- amorphous In-Ga-Zn-O (In:Ga:Zn = 1:2:1), metal atom (of those within 4 Å) whose 1s level changes most at interstitial H (charge +1): LAK ΔSCF on r²SCAN geometries (remark: not checked against measurements; a learned potential made the glass; without the cell's charged background, about 0.2 eV higher per unit of positive charge; some sites include a lasting rearrangement of the glass) Zn 2p core-level binding energy shift relative to the Zn average in the defect-free film (maximum over 13 sites where the atom is Zn) 0.97 eV
- AlN, layered hexagonal, buckling suppressed by constraint, cation-site dopants Li (8.33%) and Ti (16.7%), 0 GPa, Al₃₆Ti₈Li₄N₄₈ quasirandom supercell, single configuration: r²SCAN+rVV10 (remark: not checked against measurements) a-axis lattice parameter 3.341 Å, c 4.132 Å
- reaction SiH3CH3* → CH3* + SiH3* on Si-terminated MnP-type RhSi(011) (axes b < a < c) precovered with 4.4 PF3 per nm², cell cross-section 1.58 nm^2: harmonic transition-state theory on rev-vdW-DF2 (remark: this method missed its lab check on clean surfaces' barriers; only an estimate, as no saddle converged) log₁₀ of the forward rate constant kf (s⁻¹) at 200 °C -11.2, log₁₀ of the forward rate constant kf (s⁻¹) at 300 °C -7.2, log₁₀ of the forward rate constant kf (s⁻¹) at 400 °C -4.4, lg(k_rev/s⁻¹) at 300 °C, site-normalised, unit coverages -7.2, log10 of the reactive sticking probability at 300 °C, assuming no blocking by the layer -20.1
- diamond cubic silicon, Mnᵢ-Au_Si, charge 0, spin 2, about Cs symmetry, nucleus: Si with 4 Si at 2.35 to 2.42 Å and 1 Mn at 2.77 Å, 2.77 Å from the atom with the most spin: DFT-HSE06 (remark: sensitive to the k-mesh) N↑ − N↓ in the atom's Voronoi cell 0.025 electrons, s-orbital spin population in the atom's PAW sphere 0.002 electrons, p contribution to the site's PAW-sphere spin magnetisation 0.006 electrons, d contribution to the site's PAW-sphere spin magnetisation 0.002 electrons
- bare siloxane-terminated α-quartz SiO₂(0001), reaction H2S → SH* + H* (dissociative adsorption), slab area 1.44 nm² per cell: rev-vdW-DF2//r²SCAN+rVV10 (remark: not checked against measurements) reaction energy from the separated reactants to the product, at the best site found -0.20 eV
- bixbyite Y₂O₃(111) ALD starting surface with 3.1 bridging hydroxyls (OH) per nm², reaction O-H* + InMe3 → O-InMe2* + CH4 (first ligand exchange), periodic surface cell, 1.94 nm²: r²SCAN+rVV10 d(H–C) at the TS (bond formed) 1.36 Å, d(In–O) at the TS (bond formed) 3.56 Å, transition-state interatomic distance of the O–H bond broken in the reaction 1.31 Å, transition-state interatomic distance of the In–C bond broken in the reaction 2.53 Å, νi(TS), lower bound 1233 cm⁻¹
- SiO₂/Si(001) (model 3), Si dangling bond (backed by three Si, a centre of the Pb family) near the interface, 0.9 Å into the Si from interface 1, total charge 0, reaction: Si-F → bare Si + F in a nearby bond: RPBE + transition-state theory with a kT/h prefactor (remark: one path at one site in one model; more than one step, with one saddle converged; a lower spin state wasn't relaxed; not checked against measurements) log10 k_forward (s⁻¹) at 125 °C -25.2, log10 k_forward (s⁻¹) at 400 °C -9.4, decimal log of the backward reaction rate in 1/s at 125 °C -1.8, decimal log of the backward reaction rate in 1/s at 400 °C 4.5
- HZO (Pc, No. 7), W_Hf-Al_Hf, polar orthorhombic phase, Hf and Zr in alternate (001) planes, charge 0, spin 1/2, about C1 symmetry, nucleus: Al with 6 O at 1.89 to 2.13 Å, part of the defect, 3.76 Å from the atom with the most spin: r²SCAN on HSE06 geometries (remark: the sign means little, as η is near 1) ²⁷Al quadrupolar coupling constant 2.72 MHz
- bromellite (beryllium oxide), Hᵢ-Li_Be, charge-state-specific ground-state geometry: DD-r²SCAN (remark: the pair may not be bound; not checked against measurements) (0/−2) CTL above the VBM 7.62 eV, pressure coefficient of the energy separation from the VBM up to the (0/-2) level 18 meV/GPa, pressure coefficient of the (0/-2) transition level relative to the conduction band, as depth below the CBM 33 meV/GPa
- bilayer of GaSe-type GaInS2 (S-In-Ga-S from the bottom) on PtSe2 in AbC AbbA stacking, sites labeled bottom to top, uppercase for anions and lowercase for cations, strained to the same lattice parameter: rev-vdW-DF2 (remark: not checked against measurements) valence band maximum with respect to the top-surface vacuum level -5.365 eV, EC − E_vac,top -4.373 eV
- F atom transfer from adsorbed AlFI to the Al-terminated NiAl(100) surface, leaving AlI*: harmonic transition-state theory on r²SCAN+rVV10//rev-vdW-DF2 (remark: the same calculation in rev-vdW-DF2 missed its lab check on barriers) log₁₀ of the forward rate constant kf (s⁻¹) at 200 °C 9.0, log₁₀ of the forward rate constant kf (s⁻¹) at 300 °C 9.6, log₁₀ of the forward rate constant kf (s⁻¹) at 400 °C 10.0, lg(k_rev/s⁻¹) at 300 °C, site-normalised, unit coverages 5.1
- bare Ir(111), band of the symmetric C-H stretch of CH3 bonded to Si (2 modes per cell) at the reacting site after the step SiMe3* → SiMe2* + Me* (earlier: SiMe3(NMe2) dissociates at its bond to NMe2), 1.0 nm² cell: DFT-PBEsol (remark: the product may have lower forms) average interatomic distance in the bonds that stretch 1.106 Å
- adsorbate-free Ta(110), surface Ta atom (bonded to H and 10 Ta; level with the adsorbate-free surface's top heavy atom; one of 5 alike) beside reacted Si2H6 (split into H2Si2 (on Ta) and 4 × H (on Ta)), coverage = 0.81/nm2: r²SCAN+rVV10 (remark: other products may be lower) d(Ta–H) 1.98 Å, shortest Ta–Ta bond length 2.75 Å, largest bonded Ta–Ta distance 3.26 Å
- S vacancy near the interface of an amorphous Al₂O₃ layer on a MoS₂ monolayer, distance to interface 1 = 1.5 Å, in 1L-MoS₂: HISS (remark: one site in one model; shallow levels aren't counted; a broken-symmetry spin state) energetically favoured charge state with the Fermi level at the valence-band maximum of single-layer MoS₂ 1 e, stable charge state with the Fermi level at the conduction band minimum of monolayer MoS₂ -2 e
- 4H-silicon carbide, pair made of a vanadium-on-Si substitution and a S-on-C substitution, 4H polytype, charge 0, spin 3/2, on the quasi-cubic site of C and the quasi-cubic site of Si, about Cs symmetry, nucleus: Si with 4 C at 1.82 to 1.91 Å, 3.14 Å from the atom with the most spin, mean of 2 alike: r²SCAN on HSE06 geometries (remark: the isotropic part lacks core polarization) Si-29 contact hyperfine constant -28.2 MHz, A_dip(²⁹Si) (A∥ = A_iso + 2A_dip) -0.70 MHz
- otherwise unpassivated AlAs(110) surface, reaction PHC(CH3)3* → PH* + H* + CH2C(CH3)2(g) (β-hydride elimination; the group's β H atom goes to a surface As atom that is bonded to its site) at two bonded surface atoms (Al-PHC(CH3)3 and As-H), periodic surface cell, 1.36 nm²: RPBE//r²SCAN+rVV10 (remark: not checked against measurements; a lower path may exist) reaction barrier 3.00 eV, Ea,rev (from adsorbed products) 0.55 eV
- 3-atom Re nucleus on a Pt(111) substrate, prior to any reaction with the substrate: RPBE (remark: the same calculation in r2SCAN+rVV10 missed its lab check) energy change on going from the flat-lying to the heaped or upright form 1.04 eV
- reaction cyclo[CCHCHCHCH]* → cyclo[CCCHCHCH]* + H* on Mo/N-terminated β-Mo2N(001): optB88-vdW//rev-vdW-DF2 (remark: not checked against measurements) reaction energy for separately adsorbed reactants and products -0.03 eV
- c-indium oxide, V_O-Mg_In, In site with 6 O ligands, mean bond length 2.19 Å, net spin moment 1 μB when the charge is +2 and 0 μB when it is +1, metastable geometry at charge +1: DFT-HSE06 (remark: from an extrapolated curve; such values missed their lab check) lattice relaxation energy in charge state +2, starting from the relaxed structure of charge state +1 0.80 eV, dimensionless Huang–Rhys coupling constant S for the defect relaxing in charge state +2 from its charge +1 geometry 24
- gallium arsenide (F4̄3m, No. 216), substitutional C on the As site at the Ga core of the vacancy Frank partial, b = 1/3⟨111⟩, line direction ⟨110⟩, stacking fault on (111), lowest-energy core structure found, one defect per 16.0 Å of dislocation line: DFT-r2SCAN nearest-neighbour distance of C in the bulk, charge state -1 2.04 Å, Lowdin charge of C, bulk defect in charge state -1 -0.75 e
- interstitial H near the interface of amorphous Al2O3 on amorphous Si3N4, 4.6 Å into the amorphous Al2O3 from interface 1, bonded to 1 O at charge +1, bonded to 1 Al at charge -1: HISS (remark: one site in one model; a metastable level in HSE06; the H stays a proton, with its electrons on the stack's own atoms; its depth differs with its charge; the same calculation in HSE06 missed its lab check) +1/0 trap level above the valence band edge of amorphous Si₃N₄ 3.26 eV
- one Sr atom on free-standing monolayer 1T-ZrS2 with one S vacancy in the upper face, where it lands from below: r²SCAN+rVV10 (remark: this method missed its lab check) h above the central plane of the sheet -3.17 Å
- monoclinic hafnium oxide (P2₁/c, No. 14), S_O-Al_Hf, charge 0, spin 1/2, on the O site with 3 Hf at a mean 2.08 Å, about C1 symmetry, nucleus: Hf with 6 O at 2.04 to 2.24 Å and 1 S at 2.71 Å, 2.71 Å from the atom with the most spin: DD-PBE0 on HSE06 geometries (remark: this charge is never the stable one; the isotropic part lacks core polarization) isotropic hyperfine coupling constant of ¹⁷⁷Hf 38.1 MHz, axial part (A∥ − A_iso)/2 of the ¹⁷⁷Hf hyperfine tensor 7.80 MHz
- Ga interstitial in a-W₂C, relaxed from the largest voids, site-averaged: PBEsol on r²SCAN geometries (remark: the same calculation in r2SCAN missed its lab check; a learned potential made the glass; an estimate, as the glass settled further at some sites; other atoms move most in some hops; single hops understate the barrier to diffusion) solution energy at the saddle point of the lowest-barrier hop, relative to bulk Ga 3.20 eV